DFT results

| crystal | system | method | remark | thermodynamic transition level ε(+2/+1) relative to the valence band maximum of amorphous Si$_3$N$_4$ [eV] | (+2/+1) charge transition level below the CBM of amorphous Si$_3$N$_4$ [eV] | thermodynamic transition level ε(+2/+1) relative to the valence band maximum of amorphous SiO$_2$ [eV] | (+2/+1) charge transition level below the CBM of amorphous SiO$_2$ [eV] |
|---|---|---|---|---|---|---|---|
| vacant O site near the interface of SiO$_2$ on Si$_3$N$_4$ | within a-SiO$_2$, 5.2 Å beyond interface 2, first shell of 2 Si | HSE06 hybrid DFT | one site in one model; a metastable level; not converged with the cell's size; this method missed its lab check | 1.16 | 3.28 | 3.52 | 3.95 |